Computed values

1. ZnMnGeO4 (Pnma): r2SCAN+U ρ 5.19 g cm⁻³, energy above the lowest-energy combination of other phases 23 meV atom⁻¹
2. Cd$_{3}$IrO$_{6}$ (Ia$\bar{3}$): DFT-r2SCAN max. atomic moment 1.13 μB, magnetization 0.00 T, E(lowest non-FM order) − E(FM) -66 meV per magnetic atom
3. FeWCl$_{5}$ (Ama2): the RPA on the spins' coupling (on r2SCAN+U's orbitals) RPA energy difference ΔE = E(AFM) − E(FM) -217 meV per magnetic atom
4. SrSc2TiS6 (P-3m1): DFT-r2SCAN total magnetic moment per atom 0.00 μB per atom
5. BiMoS$_{3}$ (P3), ISPIN = 1: r2SCAN+rVV10 ΔE$_{f}$ -0.69 eV/atom
6. Sr3ScInSb4 (Pmn21): DFT-r2SCAN ρ 4.76 g cm⁻³, energy above the lowest-energy combination of other phases 47 meV atom⁻¹, cohesive energy per atom 3.48 eV/atom
7. MnCo$_{3}$(100) surface (P4/mmm): DFT-r2SCAN surface formation energy 2.47 J/m²
8. Ho4Ga2AlSi2 (P63/mmc): DFT-r2SCAN ρ 6.96 g cm⁻³, energy above the lowest-energy combination of other phases 217 meV atom⁻¹, density of states at the Fermi energy 0.46 per eV per atom